{"compound": "monoclinic TlAlGeS₃", "space_group": "P2₁/m, #11", "system": "sulfur-on-aluminum antisite, at the allowed chemical potentials that minimize its formation energy", "method": "r²SCAN with HSE06 band edges", "formation energy with Fermi level at valence band top (charge +1) [eV]": 3.40, "formation energy with Fermi level at valence band top (charge 0) [eV]": 3.21, "formation energy with Fermi level at valence band top (charge -1) [eV]": 3.22}
{"compound": "wurtzite gallium mononitride", "space_group": "P6₃mc, #186", "system": "defect pair of fluorine incorporated on the nitrogen sublattice and magnesium incorporated on the gallium sublattice", "method": "r²SCAN", "transition level above valence band (+1/-1) [eV]": 2.45}
{"compound": "monoclinic Sr₂RhF₈", "space_group": "C2/m, #12", "system": "(201̄)-oriented surface, outermost layer F, subsurface F and Sr", "method": "r²SCAN", "moment within spheres of topmost atoms (Rh) [μB]": 0.54}
{"compound": "high-temperature germanium disulphide", "system": "(001)-oriented surface, outermost layer 3 S, subsurface 2 S", "method": "r²SCAN+rVV10", "outer atoms move out from slab middle (S) [Å]": 0.02}